HSE06 run on alpha-GaN, Al_Ga–Fe_Ga complex, charge 0, spin 5/2, about C1 symmetry, nucleus: Ga with 4 N at 1.95 Å, 3.2 Å from the atom with the most spin (remark: the isotropic part lacks core polarization) finished: ⁶⁹Ga A-tensor eigenvalue of least magnitude = 5.05 MHz, intermediate-magnitude principal value of the ⁶⁹Ga hyperfine tensor = 5.82 MHz, largest-magnitude principal value of the ⁶⁹Ga hyperfine tensor = 8.26 MHz